SnSi₂Ge₃ (P3m1, No. 156), -2% uniaxial strain along [0001] / GFN1-xTB (tight binding) / energy relative to the unstrained cell 3.366 meV/atom / uniaxial stress, positive in tension -2.164 GPa
NaLi₂Bi₃S₆ (C2/m, No. 12), +1.5% biaxial strain in the (010) plane / PBE+D4 / volume 22.4 Å³/atom
tetragonal TaRu / PET-OMat-S (machine-learned potential) / lowest optical phonon at the zone centre (negative if imaginary) 142.7 cm⁻¹
Ti (P6/mmm, No. 191) / r2SCAN (remark: doubtful: the average over energy may be far from the value at the Fermi level itself, and can even change the other way) / density of states within about 0.2 eV of the Fermi level 0.796 states/eV per atom
RhPt (P-6m2), at 8 GPa / PBEsol / lattice constant a 2.693 Å / lattice constant c 4.449 Å / density 17.70 g/cm³ / mean distance to the nearest neighbour 2.693 Å / mean distance from the Rh site to its 12 nearest neighbours 2.704 Å
Fe₂Co₃Ni₃ (P4̄m2, No. 115) / PBE / density of states within about 0.2 eV of the Fermi level 0.773 states/eV per atom / spin polarisation near the Fermi level -60.54 % / largest spin moment on one atom 2.811 μB
Ti₂Fe₄SnC (P4/mmm, No. 123) / LDA / lattice constant a 3.937 Å / lattice constant c 5.735 Å / density 8.405 g/cm³ / mean distance to the nearest neighbour 2.394 Å / shortest distance from Ti to its first shell of neighbours 2.351 Å / longest distance from Ti to its first shell of neighbours 2.868 Å
VSnS₄ (Cmmm, No. 65) / PBE (remark: doubtful: it includes the strain energy of another functional's geometry) / formation energy -0.42 eV/atom